* amorphous InGaZnO4, reaction Ga-O + HCl → Ga-Cl + H-O of one molecule with one Ga-O bond, at one 1.87 Å bond picked as typical, with the attacked Ga bonded to 5 O, and the leaving O to 1 Ga, 2 Zn and 1 In at angles of 103°, 106° and 131° to the bond: r2SCAN+rVV10 (remark: this method missed its lab check on reaction energies; a learned potential made the glass; other bonds change too; the search is unsure in glasses with a metal; the molecule falls apart with no barrier; the attacked bond doesn't fully break) reaction Gibbs energy at 25 °C and 1 bar partial pressure of each gas 2.11 eV, reaction Gibbs energy at 400 °C and 1 bar partial pressure of each gas 2.72 eV, reaction Gibbs energy at 900 °C and 1 bar partial pressure of each gas 3.51 eV
* cubic calcium fluoride, O_F-v_F pair, in its lowest form at each charge: DD-r2SCAN (remark: the supercell may bias an open shell's anisotropy; not checked against measurements) biaxial strain coefficient of the defect formation energy ((001) plane, tensile positive), lowest value over all orientations, charge state -1, Fermi energy at the valence-band edge -60 meV/%, upper bound over defect orientations of the formation energy change per unit tensile biaxial strain in the (001) plane, charge -1, Fermi level at VBM -48 meV/%, strain sensitivity of the defect formation energy under [110] uniaxial tensile stress, signed minimum over orientations (q = -1, Fermi level at VBM) -19 meV/%, max ∂E_form/∂ε for [110] uniaxial stress, tension positive, maximum taken over orientations, charge state q = -1, εF = VBM -14 meV/%
* homogeneous gas-phase ligand-transfer reaction VOCl₃ + SiH₃N(CH₃)₂ → VO(N(CH₃)₂)Cl₂ + SiH₃Cl: transition-state theory with Eckart tunneling on PW6B95-D3(BJ)//ωB97X-D3(BJ) (remark: not checked against measurements) log10 of the high-pressure-limit rate constant (cm³ molecule⁻¹ s⁻¹) at 100 °C -19.2, log10 of the high-pressure-limit rate constant (cm³ molecule⁻¹ s⁻¹) at 200 °C -18.6, log10 of the high-pressure-limit rate constant (cm³ molecule⁻¹ s⁻¹) at 300 °C -18.1, log10 of the high-pressure-limit rate constant (cm³ molecule⁻¹ s⁻¹) at 400 °C -17.8
* the reaction Hf(cyclo[CCHCHCHCH])Cp(NH)Cl* → Hf(cyclo[CCHCHCHCH])CpCl* + NH* on Hf/N-terminated HfN(100): rev-vdW-DF2 length of the breaking Hf-N bond in the transition state 3.64 Å, rigid-slab imaginary frequency at the first-order saddle point, given as a positive number 138 1/cm, net charge on the adsorbate at the saddle point (Bader partitioning) -1.80 e, ZPE correction to Ea,fwd -0.06 eV
* Ti-substituted Pca2₁ HfO₂, 12.5% of cation sites, (001) film at +2% biaxial strain, one quasi-random Hf28Ti4O64 cell, uniform polarization reversal with oxygen crossing the cation planes, through Pbcm: GGA-PBEsol (remark: the same calculation in r2SCAN+rVV10 missed its lab check; real films switch at far lower fields) intrinsic coercive field for forward switching, from the steepest slope of the energy path 15.5 MV/cm, ideal coercive field from the steepest point of the switching energy profile, backward 15.4 MV/cm
* osmium monosilicide in Pm3̄m, isolated 3.95 nm thick (110) slab, 19 atomic layers: PBEsol + non-self-consistent spin-orbit coupling on rescaled r2SCAN geometries density of states at the Fermi level 0.219 states/(eV atom)
* free-standing HfO₂ slab (parent phase: polar orthorhombic Pca21, orientation: (101), cation layers: 8), polar axis c, with 1 × (O replaced by 2 Cl) on each face per 36 Å² cell: r2SCAN on r2SCAN+rVV10 geometries (remark: not checked against measurements; it may have no barrier to the lower form; only metastable) vacuum-level shift on going from the negatively to the positively polarised face -2.07 eV
* α-AlF3(01-12) at its sixfold site, reaction Al* + 3 F* + 2 THF(g) → Al vacancy + AlF3(THF)2(g) at a top Al atom (originally bonded to 6 F), 1.92 nm² cell: RPBE//r2SCAN+rVV10 (remark: not checked against measurements) energy of the overall reaction per atom removed 1.91 eV
* Sn(NMe2)4 adsorbed on bare θ-TaN(0001), ending in Ta, coverage 1.12 per nm², intact: r2SCAN+rVV10 (remark: the surface is metastable, as it has a lower form; at best metastable, as a reacted form is lower in r2SCAN+rVV10) shortest bond length between an H atom of the adsorbate and an Ta atom of the surface 2.23 Å, largest change in carbon-hydrogen bond length on adsorption 0.042 Å, largest change in tin-nitrogen bond length on adsorption 0.031 Å, largest change in carbon-nitrogen bond length on adsorption -0.024 Å
* AuAl2 in Fm-3m, W on Au's site: r²SCAN (remark: not checked against measurements) W impurity formation energy, referenced to bulk W and bulk Au 3.80 eV
* pristine molybdenum (110) substrate, O atom (bonded to C and Hf, and to Mo of the surface; one of 3 alike) of intact adsorbed Hf(OEt)4, coverage 0.65 per nm²: PBEsol ΔSCF on r2SCAN+rVV10 geometries (remark: its lab check passed, but had no case like this) O 1s core-level binding energy (CLBE, Fermi-level reference, aligned to one measured peak) 531.59 eV
* MgCl2(10-14), reaction Mg* + 2 Cl* + Htfac(g) → Mg vacancy + MgCl(tfac)(g) + HCl(g) (tfac = trifluoroacetylacetonate) at a top Mg atom (originally bonded to 5 Cl), 1.56 nm² cell: ωB97M-V//r2SCAN+rVV10 (remark: r2SCAN+rVV10 missed its lab check on which materials etch) energy of the overall reaction per atom removed 2.70 eV
* a-InGaZnO (In:Ga:Zn = 2:3:1), In atom (bonded to 5 O; to 6 O without the defect; 2.80 Å from the defect) at an O vacancy with one H 3.9 Å away (charge -1; as H on metal; the missing O was bonded to 1 In, 2 Ga and 1 Zn; the metals nearest to the vacant site are Zn at 1.5 Å, Ga at 1.8 Å, Ga at 2.1 Å, Zn at 2.6 Å and In at 3.6 Å): LAK on r2SCAN geometries (remark: such values missed their lab check, which had only other elements; a learned potential made the glass; metals trap two of the electrons, and in HSE06 such forms are almost never as stable as charge +1) ¹¹⁵In quadrupolar coupling constant C_Q 163 MHz
* a-In-Ga-O (cation ratio In:Ga = 1:2), O atom (bonded to 3 Ga; to 2 Ga without the defect; 2.98 Å from the defect) at interstitial H (charge -1; as H on metal; nearest metals Ga at 1.6 Å, In at 2.5 Å, Ga at 2.7 Å, Ga at 2.8 Å and In at 3.5 Å): r²SCAN (remark: not checked against measurements; a learned potential made the glass; usually not the lowest form at this charge; includes a lasting rearrangement of the glass; without the cell's charged background, about 0.2 eV higher per unit of positive charge; with the core hole its sign may differ) initial-state O 1s binding energy relative to the average for oxygen in the defect-free film -0.37 eV, initial-state O 1s core-level shift (CLS) from the same atom's binding energy in the pristine structure 0.10 eV
* amorphous SiO₂ with a surface OH density of 4.1 nm⁻², band of the C-C stretch of CH3 bonded to C (mixed with the N-C stretch of CH2 bonded to C and N; the lower in wavenumber of 2 such; one mode per cell) at the reacting site before the step O-H* + (O)2Hf(NEtMe)2* → (O)3Hf(NEtMe)* + HNEtMe (earlier: Hf(NEtMe)4 binds at O-H and loses NEtMe as HNEtMe, then the grafted group loses NEtMe as HNEtMe to another O-H), 1.5 nm² cell: r2SCAN+rVV10 (remark: one small patch, and a learned potential made the glass) ⟨d⟩ of the stretching bonds 1.524 Å, Cartesian spring constant between the bonded atoms along the internuclear axis 17.7 eV/Å², contribution of the assigned motion to the band 29 %
* a 5-atom Sb cluster on bare TaC(100), lowest heaped or upright form: r2SCAN+rVV10 minimum Sb–Sb distance within the cluster 2.98 Å, closest contact with a surface C atom 2.57 Å, net Bader charge of the cluster -0.52 e, net Hirshfeld spin moment of the cluster 0.0 Bohr magnetons, cluster/support interaction energy with the isolated cluster kept at its adsorbed geometry (positive for attraction) 6.85 eV
* pristine (0001) facet of Ru, ordered monolayer of the sulfonic acid C6H6O3S (R-SO3H → RSO3* + ½ H2, R = phenyl), 3.17 molecules per nm², 1 per cell: rev-vdW-DF2 (remark: this kind of calculation missed its lab check; such tilts were far too large) chain tilt angle from the surface normal 3 degrees
* CdMg₃Te₄ in P4̄3m, Sn_Mg defect, an ordered alloy: DD-RSH-CAM emission FWHM at 300 K for electron capture in charge state +1 0.34 eV
* a-InGaZnO (In:Ga:Zn = 1:4:1), Ga atom (with a share of the trapped electrons; neighbours O at 1.88, 1.95 and 1.97 Å; nearest metal In at 2.91 Å; 1.35 Å from the defect) at an O vacancy with one H 2.6 Å away (charge -1; as H on metal; the missing O was bonded to 1 In and 2 Ga; the metals nearest to the vacant site are Ga at 1.4 Å, In at 1.9 Å, Ga at 2.1 Å, Zn at 3.1 Å and Ga at 3.4 Å): r²SCAN (remark: such values missed their lab check; a learned potential made the glass; metals trap two of the electrons, and in HSE06 such forms are almost never as stable as charge +1) quadrupole interaction constant C_Q of the ⁷¹Ga nucleus -21.1 MHz, electric-field-gradient (EFG) asymmetry η 0.48
* reaction Mo(N(CH3)2)* → Mo* + N(CH3)2* on Mo/Si-terminated tetragonal MoSi2(110): rev-vdW-DF2 (remark: this method puts whole depositions too far uphill) reaction energy E_rxn, non-interacting separate adsorbates 0.60 eV
* aqueous-phase hydrolysis of the Si-O linkage by H₃O⁺ in the Si(OH)₃-OSi(OSiH₃)₃ cluster representing SiO₂, 3 further explicit waters, etchant at 1 mol/L, associative path: r2SCAN-D4/SMD//B3LYP-D4 (remark: this method missed its lab check; probably too high, as the hydronium must stay beside the bond) reactant-complex free energy at 25 °C, referenced to the free reactants 26.7 kJ/mol, Gibbs free energy of the first transition state (Si-O bond formation and H transfer) relative to the separated reactants at 25 °C 83.4 kJ/mol, relative Gibbs energy of the intermediate adduct (25 °C, separated reactants taken as zero) 83.0 kJ/mol, free-energy change from the separated reactants to the second transition state (Si–O bond scission accompanied by hydrogen transfer) at 25 °C 82.8 kJ/mol, Gibbs free energy change from the separated reactants to the product complex at 25 °C 47.3 kJ/mol
* gas-phase ligand-exchange reaction RuF₅ + Al(CH₃)₂Cl → RuClF₄ + Al(CH₃)₂F: PBE0-D3(BJ) on a saddle from the learned potential OrbMol-v2 (remark: not checked against measurements; DFT didn't confirm this saddle) transition-state electronic energy relative to the separated reactants (quartet path, step 2 of 2) -178.2 kJ/mol
* gas-phase DEA of the β-diketonate compound Pt(OH)(acac) to Pt(OH)⁻ plus a neutral acetylacetonate radical, acac: acetylacetonato: r2SCAN-D4//ωB97X-D3(BJ) (remark: not checked against measurements) thermochemical onset at 0 K 1.82 eV
* pristine (111) facet of Pt, ordered monolayer of the amine C12H27N (R-NH2 → RNH2*, R = dodecyl), 5 molecules per nm², 1 per cell: optB88-vdW on rev-vdW-DF2 geometries (remark: this kind of calculation missed its lab check; such changes were mostly too negative; noisy by about 0.05 eV) work function change upon coating -3.67 eV
* gaseous GeH3Et, name: ethylgermane: binary-encounter-Bethe (BEB) theory on G0W0 levels//ωB97X-D3(BJ) (remark: not checked against measurements) electron energy at the peak of the ionisation cross section 66 eV
* a-Ga-Zn-O (cation ratio Ga:Zn = 2:1), O atom (bonded to 2 Ga and 2 Zn; 2.74 Å from the defect) at an O vacancy holding one H (charge -1; as H on metal; the missing O was bonded to 3 Ga; nearest metals Ga at 1.5 Å, Ga at 1.7 Å, Ga at 2.1 Å, Zn at 3.6 Å and Ga at 3.6 Å): r²SCAN (remark: such values missed their lab check; a learned potential made the glass; metals trap two of the electrons) C_Q (e²qQ/h) of ¹⁷O 2.98 MHz, electric-field-gradient (EFG) asymmetry η 0.56
* gaseous SnCl2(C2H4), name: dichloro(ethylene)tin: G0W0@ωB97X-D3(BJ)//ωB97X-D3(BJ) EB of occupied level 1 (numbered from the HOMO, degenerate levels grouped) 9.6 eV
* rutile titanium dioxide in P4₂/mnm, Os_Ti defect, net spin 2 μB at charge 0 and 1 μB at charge -1: DD-r2SCAN + one-dimensional multiphonon theory with HSE06 coupling (remark: the carrier changes its orbital on the way; depends on the cell's size; from an extrapolated curve; such values missed their lab check badly, and real capture can be far faster) direct multiphonon electron capture cross-section at 300 K, charge state 0 1.3e-16 cm²
* zirconium carbide in Fm3̄m, diffusion of interstitial platinum: optB86b-vdW on r2SCAN geometries (remark: not checked against measurements) Em (3D) 2.55 eV, transition-state solution energy of Pt, highest saddle, vs. elemental bulk Pt 8.48 eV, relative energy of the true interstitial configuration, referenced to the most stable configuration with the atom on a host site 2.24 eV, activation energy for migration as a true interstitial, with no stop on a host atom's site 0.30 eV
* a-In-Zn-O (cation ratio In:Zn = 1:3), O atom (bonded to 1 In and 3 Zn; 2.73 Å from the defect) at an O vacancy with one H 2.2 Å away (charge -1; as H on metal; the missing O was bonded to 1 In and 3 Zn; the metals nearest to the vacant site are Zn at 1.6 Å, In at 1.9 Å, Zn at 2.1 Å, Zn at 2.2 Å and Zn at 3.2 Å): r²SCAN (remark: not checked against measurements; a learned potential made the glass; the structure isn't a minimum in HSE06; it may ionize in a larger cell; metals trap two of the electrons, and in HSE06 such forms are almost never as stable as charge +1; without the cell's charged background, about 0.2 eV higher per unit of positive charge; with the core hole its sign may differ) initial-state O 1s binding energy relative to the average for oxygen in the defect-free film 0.19 eV, initial-state O 1s core-level shift (CLS) from the same atom's binding energy in the pristine structure -0.10 eV
* gas-phase dissociation PtMe3(NH2) → PtMe2(NH2) + CH3: ωB97M-V//ωB97X-D3(BJ) (remark: not checked against measurements) bond dissociation energy at 0 K 1.98 eV
* silicon vacancy near the interface of HfO₂/SiO₂ on Si₀.₇₅Ge₀.₂₅(001) coherently strained to Si, 7.3 Å into the Si0.75Ge0.25 from interface 4, the lower (001) face of Si0.75Ge0.25 against SiO2, at a site bonded to 1 Ge + 3 Si: HSE (remark: one site in one model; this method missed its lab check) isotropic Si-29 hyperfine coupling constant of the atom with the largest spin density, charge state -1 -282.5 MHz